First-principles data

According to r2SCAN+rVV10, PbMgIn4Al4F30 (space group P-1) has a shear modulus of elasticity of 38 GPa and a Young's modulus E of 85 GPa.

According to r2SCAN+rVV10, BiSbClF7 (space group P-1) has a self-trapping energy of the electron polaron of 1.45 eV, a depth of the electron polaron state below the conduction band minimum of 3.39 eV and a self-trapping energy of a metal- or metalloid-centered electron polaron of 1.45 eV.

At the DFT (r2SCAN) level, KAu6Sb2 (space group P4/mmm) shows an E_form of -0.14 eV atom⁻¹.

At the r2SCAN+rVV10 level, CdIn4P4S(10-11) (space group R3m) shows a specific surface energy of 1.03 J/m².

According to HSEsol, Mg2ZnO3 (space group Pnma) has a calculated minimum direct energy gap of 4.48 eV, a theoretical density of 4.86 g/cm3 and a formation energy with respect to competing phases of 30 meV atom⁻¹.

At the DFT (r2SCAN) level, Y2AcSeS3 (space group Cmcm) shows a theoretical density of 5.39 g/cm3, a formation energy with respect to competing phases of 14 meV atom⁻¹, a cohesive energy of the solid of 5.70 eV atom⁻¹ and a N(E_F) of 0.26 per eV per atom.

According to r2SCAN+U, ilmenite-type CuVO3 (space group R-3) has an incompressibility of 167 GPa.

According to r2SCAN0, Y4AlO6(AsO4) (space group Cc) has a magnetic moment per atom of 0.00 Bohr magnetons per atom.